- Sc$_{6}$Ru$_{5}$Si (space group Cmmm): r2SCAN reflectance (450 nm) 41 %, reflectance (550 nm) 45 %, reflectance (633 nm) 48 %, reflectance (650 nm) 49 %
- Sr$_{2}$ZnFeO$_{6}$ (space group Fm$\bar{3}$m): r2SCAN+U reflectance (450 nm) 27 %, reflectance (550 nm) 33 %, reflectance (633 nm) 43 %, reflectance (650 nm) 46 %
- UNi$_{2}$In (space group Fm$\bar{3}$m): r2SCAN reflectance (450 nm) 47 %, reflectance (550 nm) 54 %, reflectance (633 nm) 52 %, reflectance (650 nm) 52 %
- HfAgB (space group P-3m1): r2SCAN reflectance (450 nm) 44 %, reflectance (550 nm) 57 %, reflectance (633 nm) 65 %, reflectance (650 nm) 65 %
- Zr$_{5}$Pt$_{3}$ (space group P6$_{3}$/mcm): r2SCAN reflectance (450 nm) 47 %, reflectance (550 nm) 55 %, reflectance (633 nm) 52 %, reflectance (650 nm) 52 %
- Mg2Fe3Ge (space group P63/mmc): r2SCAN reflectance (450 nm) 54 %, reflectance (550 nm) 55 %, reflectance (633 nm) 55 %, reflectance (650 nm) 55 %
- YRhP (space group P2$_{1}$3): r2SCAN reflectance (450 nm) 53 %, reflectance (550 nm) 49 %, reflectance (633 nm) 50 %, reflectance (650 nm) 49 %
- La$_{3}$Ir$_{2}$ (space group P$\bar{3}$m1): r2SCAN reflectance (450 nm) 50 %, reflectance (550 nm) 47 %, reflectance (633 nm) 41 %, reflectance (650 nm) 39 %
- MgNi$_{2}$Ge$_{2}$ (space group I4/mmm): r2SCAN reflectance (450 nm) 38 %, reflectance (550 nm) 53 %, reflectance (633 nm) 65 %, reflectance (650 nm) 65 %
- SrPd2Si2 (space group P4/nmm): r2SCAN reflectance (450 nm) 54 %, reflectance (550 nm) 66 %, reflectance (633 nm) 73 %, reflectance (650 nm) 74 %
- TaV$_{2}$Sn (space group P4/mmm): r2SCAN reflectance (450 nm) 52 %, reflectance (550 nm) 56 %, reflectance (633 nm) 58 %, reflectance (650 nm) 58 %
- Sc$_{4}$CuS$_{2}$ (space group Cmcm): r2SCAN reflectance (450 nm) 34 %, reflectance (550 nm) 41 %, reflectance (633 nm) 46 %, reflectance (650 nm) 47 %
- Sr$_{2}$SnSb$_{2}$ (space group P4/mbm): r2SCAN+rVV10 reflectance (450 nm) 39 %, reflectance (550 nm) 44 %, reflectance (633 nm) 41 %, reflectance (650 nm) 42 %
- WMo2PtN (space group P4/mmm): r2SCAN reflectance (450 nm) 64 %, reflectance (550 nm) 54 %, reflectance (633 nm) 56 %, reflectance (650 nm) 58 %
- NbRuZn$_{4}$ (space group F$\bar{4}$3m): r2SCAN reflectance (450 nm) 56 %, reflectance (550 nm) 59 %, reflectance (633 nm) 59 %, reflectance (650 nm) 59 %
- Y$_{2}$Rh$_{5}$ZnGa$_{2}$ (space group P4/mbm): r2SCAN reflectance (450 nm) 45 %, reflectance (550 nm) 56 %, reflectance (633 nm) 59 %, reflectance (650 nm) 59 %
- Mg$_{3}$Hf$_{2}$NbN$_{6}$ (space group C2/m): r2SCAN reflectance (450 nm) 30 %, reflectance (550 nm) 21 %, reflectance (633 nm) 17 %, reflectance (650 nm) 16 %
- HfNbAl4 (space group F-43m): r2SCAN reflectance (450 nm) 53 %, reflectance (550 nm) 54 %, reflectance (633 nm) 56 %, reflectance (650 nm) 55 %
- Sc$_{3}$RuSi$_{3}$ (space group Pnma): r2SCAN reflectance (450 nm) 45 %, reflectance (550 nm) 47 %, reflectance (633 nm) 50 %, reflectance (650 nm) 50 %
- LaCuAlSi2 (space group I-4m2): r2SCAN reflectance (450 nm) 51 %, reflectance (550 nm) 50 %, reflectance (633 nm) 55 %, reflectance (650 nm) 57 %
- LaMgCd$_{2}$ (space group Fm$\bar{3}$m): r2SCAN reflectance (450 nm) 62 %, reflectance (550 nm) 57 %, reflectance (633 nm) 62 %, reflectance (650 nm) 64 %
- Ca$_{4}$MgAg (space group P4/mmm): r2SCAN reflectance (450 nm) 54 %, reflectance (550 nm) 68 %, reflectance (633 nm) 80 %, reflectance (650 nm) 81 %
- Sc$_{3}$CF$_{3}$ (space group R$\bar{3}$): r2SCAN+rVV10 reflectance (450 nm) 28 %, reflectance (550 nm) 25 %, reflectance (633 nm) 20 %, reflectance (650 nm) 24 %
- WPt$_{8}$ (space group I4/mmm): r2SCAN reflectance (450 nm) 71 %, reflectance (550 nm) 69 %, reflectance (633 nm) 69 %, reflectance (650 nm) 70 %